Pd5Sn (C2) / r²SCAN / density: 11.52 g/cm3 / average nearest-neighbour interatomic distance: 2.790 Å / lattice parameter a: 8.379 Å / unit cell dimension b: 4.838 Å / cell parameter along the c axis: 5.403 Å / β (conventional cell): 121.1 deg
Bi2In4PSb (P-4m2) / r²SCAN / density: 6.253 g/cm3 / average nearest-neighbour interatomic distance: 2.780 Å / lattice parameter a: 4.587 Å / cell parameter along the c axis: 13.00 Å / ⟨d_NN⟩ (Bi site, 4-fold coordination): 2.883 Å
Al4Ga2N3P3 (Cm) / r2SCAN+D3(BJ) / density: 3.517 g/cm3 / average nearest-neighbour interatomic distance: 2.030 Å / lattice parameter a: 5.996 Å / unit cell dimension b: 10.40 Å / cell parameter along the c axis: 6.117 Å / β (conventional cell): 108.9 deg
HfTaV (Imma) / r²SCAN / density: 12.61 g/cm3 / average nearest-neighbour interatomic distance: 2.763 Å / lattice parameter a: 5.340 Å / unit cell dimension b: 5.590 Å / cell parameter along the c axis: 7.244 Å / ⟨d_NN⟩ (V site, 6-fold coordination): 2.656 Å